{"compound": "Ti2OF5", "space_group": "Imm2", "method": "HISS", "remark": "doubtful: the cell's symmetry or starting geometry may have kept it from a lower structure", "spin polarisation of the electronic states near the Fermi level [%]": 100}
{"compound": "trigonal MgInVCl6", "space_group": "P312", "system": "(11-20)-oriented surface, t_film = 6.3 Å", "method": "DFT (PBEsol)", "magnetization M [μB per atom]": 0.2}
{"compound": "monoclinic Ba3Zn4Ge2", "space_group": "C2/m", "system": "(110)-oriented surface, t_film = 12.4 Å", "method": "r2SCAN meta-GGA", "⟨dNN⟩ [Å]": 2.762, "vertical distance between the film's topmost and bottommost nuclei [Å]": 11.33, "shortest interatomic distance d_min [Å]": 2.393}
{"compound": "orthorhombic CrZn3Ir5", "space_group": "Imm2", "method": "SevenNet-0 (machine-learned potential)", "polycrystalline shear wave velocity [km s⁻¹]": 1.438, "θD from elastic constants [K]": 201.4}